Calculated properties

compound; symmetry; system; theory; remark; result
gas-phase reaction AlH2(MeCp) → AlH + cyclo[C(CH3)CHCH2CHCH]; -; -; PBE0-D3(BJ); not checked against measurements; "molar reaction enthalpy at 298 K 213.8 kJ mol⁻¹; ΔrS at 298 K, 1 bar 143 J/(mol K)"
zinc-blende SiGe; F-43m; Pt on Si's site, an ordered alloy, net spin 2 μB at charge 0 and 1 μB at charge -1; HISS; "the same atoms are lower as another defect; the spin is unsure; a lower electronic state was found; such values missed their lab check"; "vertical emission energy for recombination of a conduction band electron with the defect in charge state 0 0.36 eV; vertical optical ionization energy, electron to the conduction band, initial charge state -1 0.73 eV; vertical emission energy for radiative capture of a hole by the defect in charge state -1 0.62 eV; vertical excitation energy from the VBM to the defect level, initial charge state 0 0.99 eV"
a-InGaO (In:Ga = 2:1); -; "Ga atom (bonded to 4 O; 2.93 Å from the defect) at interstitial H (charge -1; as H on metal; nearest metals In at 1.9 Å, Ga at 2.4 Å, In at 2.6 Å, Ga at 2.9 Å and In at 3.0 Å)"; HSE06 on r2SCAN geometries; "such values missed their lab check; a learned potential made the glass; usually not the lowest form at this charge"; ⁷¹Ga quadrupolar coupling constant C_Q 14.6 MHz
OH⁻ attack on a SiF₃-GeH₃ cluster representing SiGe with Si–Ge bond rupture in aqueous medium; -; 3 extra explicit H2O, [etchant] = 1 M, associative pathway; B3LYP-D4/C-PCM; "this method missed its lab check; ωB97M-V's barriers for Ge and SiGe are far above those from measured etch rates"; ΔG(lower → upper point) at T = 25 °C using the barrier-determining pair from ωB97M-V 60.6 kJ mol⁻¹